DFT results

Crystal  Symmetry  Method  Result
sodium yttrium carbonate  R-3c, No. 167  an optimally tuned hybrid with spin-orbit coupling  theoretical energy gap 8.63 eV
Be2Al2O5  Cmc21, No. 36  DFT (r2SCAN)  crystal density 3.00 g/cm3; energy above the convex hull of competing phases 166 meV per atom; atomization energy per atom 6.23 eV per atom
hexagonal perovskite rubidium nickel chloride  -  r²SCAN+U+rVV10  net magnetization 0.00 μB per atom
Mg5As2Te2  P-3m1, No. 164  r²SCAN+rVV10  volume per atom 23.2 Å³ per atom